DFT results

The band of the scissor of SbH2 bonded to Si (one mode per cell) at the reacting site after the step SbH3(g) → SbH2* + H* (at the two atoms of one dimer (bare Si and bare Si)) on clean (2 × 1) Si(001) surface (slab model with a cell area of 2.4 nm²) was studied in r2SCAN+rVV10 (remark: the product may have lower forms), where its harmonic normal-mode frequency equals 811 cm-1 and its harmonic wavenumber ν̃ of the deuterated analogue (D instead of H) equals 576 cm-1.
Within r2SCAN+rVV10, the band of the antisymmetric deformation of CH3 bonded to O (4 modes per cell) at the reacting site after the step O-H* + Si(nPr)(OMe)3 → O-Si(nPr)(OMe)2* + MeOH on amorphous SiO2 surface with 4.1 OH groups per nm² (slab model with a cell area of 1.5 nm²) (remark: such values missed their lab check in r2SCAN+rVV10; one small patch, and a learned potential made the glass; the product may have lower forms) is found to have an intensity-weighted band centre (harmonic) of 1493 cm-1 and a harmonic wavenumber ν̃ of the deuterated analogue (D instead of H) of 1075 cm-1.